Calculated properties

With r2SCAN, we obtain for substitutional Si on the C site near the interface of SiO2 on the polar faces of 4H-SiC, model 3 (6.4 Å from the SiO2/4H-SiC(0001) interface (Si face, interface 1), on the SiC side, site bonded to 4 Si) (remark: one site in one model; the same calculation in HSE06 missed its lab check) a U_eff (q = +1) of 0.39 eV.
Calculations on interstitial O atom in the vicinity of the a-ZrO2/a-Al2O3 interface (4.4 Å deep in a-ZrO2 from interface 2, 2 O + 1 Zr bonded in charge state +2, 3 Zr bonded in charge state -2) with TASK (remark: one site in one model; includes a wider rearrangement of the stack; the defect moves or rebonds away from this site; its depth differs with its charge; the same calculation in HSE06 missed its lab check) yield a U_eff (q = -1) of -0.18 eV.